CsRbCu2Se2 (P2_1/m) / r2SCAN+rVV10 / hole mass (along b): 0.23 m_e / hole mass (along c): 8.0 m_e